Calculations on the gas-phase protolysis Ru(acac)2(CO)2 + N2H4 → Ru(NH2NH)(acac)(CO)2 + Hacac (Hacac: acetylacetone (enol), acac: acetylacetonate) with ωB97M-V//ωB97X-D3(BJ) (remark: this method missed its lab check on activation energies) yield an activation enthalpy at 298 K relative to the separated reactants on the singlet surface of 82.2 kJ mol⁻¹.

With RPBE, we obtain for an O vacancy near the interface of SiO2 on Si0.5Ge0.5(001) at the in-plane lattice constant of Si (0.9 Å into the Si0.5Ge0.5 from interface 1, total charge 0, reaction: among the atoms of Si-Si + NH3, a step that breaks N-H and forms Si-H) (remark: one path at one site in one model; not checked against measurements) a ΔE_rxn of -0.11 eV.

Calculations on an ordered monolayer of the carboxylic acid C12H25NO2 (R-COOH → RCOO* + ½ H2, R = 11-aminoundecyl) on bare NiAl(110) with r2SCAN+rVV10 on rev-vdW-DF2 geometries (remark: this kind of calculation missed its lab check) yield a grafting density that minimizes the energy per molecule (candidates 3.46 and 4.33) of 4.33 molecules/nm².

With LAK on r2SCAN geometries, we obtain for a Zn atom (neighbours O at 1.95, 1.99 and 2.01 Å; H at 1.74 Å; nearest metal Zn at 2.89 Å; 1.74 Å from the defect) at an O vacancy holding one H (charge 0; as H on metal; the missing O was bonded to 1 Ga and 2 Zn; nearest metals Ga at 1.6 Å, Zn at 1.9 Å, Zn at 1.9 Å, Zn at 2.9 Å and Ga at 3.2 Å) in a-GaZnO (Ga:Zn = 1:5) (remark: not checked against measurements; a learned potential made the glass; it may ionize in a larger cell; the isotropic part lacks core polarization; this form is never the stable one in HSE06) a Fermi contact term a_iso for ⁶⁷Zn of -21.4 MHz, a zinc-67 principal hyperfine parameter A of smallest magnitude of -16.3 MHz, a ⁶⁷Zn hyperfine principal value (intermediate in magnitude) of -22.5 MHz and a zinc-67 principal hyperfine parameter A of largest magnitude of -25.5 MHz.